DFT results

Calculations on the SiCl3CH2CHCH2 adsorbate on the Ni/Si-terminated NiSi(111) facet with rev-vdW-DF2 (remark: this method missed its lab check on binding energies) yield a harmonic Gibbs free energy of adsorption at 10 Pa and 200 °C of -0.28 eV, a harmonic Gibbs free energy of adsorption at 10 Pa and 300 °C of 0.03 eV and a harmonic Gibbs free energy of adsorption at 10 Pa and 400 °C of 0.34 eV. With RPBE//rev-vdW-DF2, we obtain for MoOI3* on Si-terminated t-MoSi2(112) (remark: the same calculation in rev-vdW-DF2 missed its lab check on binding energies; some starts fell apart, so it may be short-lived) a harmonic Gibbs free energy of adsorption at 10 Pa and 200 °C of -0.62 eV, a harmonic Gibbs free energy of adsorption at 10 Pa and 300 °C of -0.31 eV and a harmonic Gibbs free energy of adsorption at 10 Pa and 400 °C of 0.00 eV. Calculations on SiBr3CH3 on Si-terminated Mo3Si(110) with rev-vdW-DF2 (remark: this method missed its lab check on binding energies; an adsorbed state has a lower form, perhaps behind a barrier) yield a harmonic Gibbs free energy of adsorption at 10 Pa and 200 °C of 0.64 eV, a harmonic Gibbs free energy of adsorption at 10 Pa and 300 °C of 0.89 eV and a harmonic Gibbs free energy of adsorption at 10 Pa and 400 °C of 1.15 eV. With rev-vdW-DF2, we obtain for CpH adsorbed on Co/Si-terminated CoSi2(110) (remark: this method missed its lab check on binding energies) a harmonic Gibbs free energy of adsorption at 10 Pa and 200 °C of -0.15 eV, a harmonic Gibbs free energy of adsorption at 10 Pa and 300 °C of 0.14 eV and a harmonic Gibbs free energy of adsorption at 10 Pa and 400 °C of 0.43 eV. With optB88-vdW//rev-vdW-DF2, we obtain for the AlCl adsorbate on the Al/Co-terminated CoAl(110) facet (remark: the same calculation in rev-vdW-DF2 missed its lab check on binding energies) a harmonic Gibbs free energy of adsorption at 10 Pa and 200 °C of -1.73 eV, a harmonic Gibbs free energy of adsorption at 10 Pa and 300 °C of -1.50 eV and a harmonic Gibbs free energy of adsorption at 10 Pa and 400 °C of -1.27 eV. With r2SCAN+rVV10//rev-vdW-DF2, we obtain for BH3 adsorbed on Cu(111) (remark: the same calculation in rev-vdW-DF2 missed its lab check on binding energies) a harmonic Gibbs free energy of adsorption at 10 Pa and 200 °C of -0.63 eV, a harmonic Gibbs free energy of adsorption at 10 Pa and 300 °C of -0.39 eV and a harmonic Gibbs free energy of adsorption at 10 Pa and 400 °C of -0.16 eV. With optB88-vdW//rev-vdW-DF2, we obtain for AlBr3 adsorbed on Al-terminated Al3Ti(110) (remark: the same calculation in rev-vdW-DF2 missed its lab check on binding energies) a harmonic Gibbs free energy of adsorption at 10 Pa and 200 °C of -0.88 eV, a harmonic Gibbs free energy of adsorption at 10 Pa and 300 °C of -0.63 eV and a harmonic Gibbs free energy of adsorption at 10 Pa and 400 °C of -0.37 eV. With r2SCAN+rVV10//rev-vdW-DF2, we obtain for Al(N(CH3)2)2Cp adsorbed on Al-terminated RuAl(100) (remark: the same calculation in rev-vdW-DF2 missed its lab check on binding energies) a harmonic Gibbs free energy of adsorption at 10 Pa and 200 °C of -1.43 eV, a harmonic Gibbs free energy of adsorption at 10 Pa and 300 °C of -1.07 eV and a harmonic Gibbs free energy of adsorption at 10 Pa and 400 °C of -0.71 eV. Calculations on CHCCHCO adsorbed on the Ru(10-11) surface with optB88-vdW//rev-vdW-DF2 (remark: the same calculation in rev-vdW-DF2 missed its lab check on binding energies) yield a harmonic Gibbs free energy of adsorption at 10 Pa and 200 °C of -3.40 eV, a harmonic Gibbs free energy of adsorption at 10 Pa and 300 °C of -3.07 eV and a harmonic Gibbs free energy of adsorption at 10 Pa and 400 °C of -2.75 eV. Calculations on HN(CH3)2* on Si-terminated t-WSi2(112) with RPBE//rev-vdW-DF2 (remark: the same calculation in rev-vdW-DF2 missed its lab check on binding energies) yield a harmonic Gibbs free energy of adsorption at 10 Pa and 200 °C of 0.61 eV, a harmonic Gibbs free energy of adsorption at 10 Pa and 300 °C of 0.86 eV and a harmonic Gibbs free energy of adsorption at 10 Pa and 400 °C of 1.12 eV. With rev-vdW-DF2, we obtain for WI3 adsorbed on the W(110) surface (remark: this method missed its lab check on binding energies; a bond is so stretched that an adsorbate may be little more than its pieces; some starts fell apart, so it may be short-lived) a harmonic Gibbs free energy of adsorption at 10 Pa and 200 °C of -5.91 eV, a harmonic Gibbs free energy of adsorption at 10 Pa and 300 °C of -5.61 eV and a harmonic Gibbs free energy of adsorption at 10 Pa and 400 °C of -5.31 eV. Calculations on CH3 adsorbed on the Mo(111) surface with rev-vdW-DF2 (remark: this method missed its lab check on binding energies) yield a harmonic Gibbs free energy of adsorption at 10 Pa and 200 °C of -1.24 eV, a harmonic Gibbs free energy of adsorption at 10 Pa and 300 °C of -0.99 eV and a harmonic Gibbs free energy of adsorption at 10 Pa and 400 °C of -0.76 eV.